First-principles data

| compound | case | theory | remark | binding energy (positive if bound) relative to interstitial H 6.7 Å into the Si0.5Ge0.5 (Fermi level at the VBM of Si0.5Ge0.5) [eV] |
|---|---|---|---|---|
| complex of H with a Si dangling bond (back-bond atoms: Ge, O, Si) near the interface of HfO2/SiO2 on Si0.5Ge0.5(001) held at the in-plane lattice constant of Si | 0.4 Å into the Si0.5Ge0.5 from interface 4, lower (001) face of Si0.5Ge0.5 against SiO2 | DFT-r2SCAN | one site in one model; a lower structure may be missing; includes a wider rearrangement of the stack; the same calculation in HSE06 missed its lab check | 2.70 |